DFT results

With r²SCAN on HSE06 geometries, we obtain for Hf on Al's site next to Ti on Al's site in wurtzite AlN (P63mc) (charge -1, spin 3/2, about C1 symmetry, nucleus: N with 2 Al at 1.80 to 1.82 Å, 1 Hf at 2.02 Å and 1 Ti at 2.07 Å, 2.07 Å from the atom with the most spin) (remark: the ground state is unsure) a ¹⁴N nuclear quadrupole coupling constant of -0.69 MHz and a net spin within the atom's Voronoi cell of 0.104 electrons.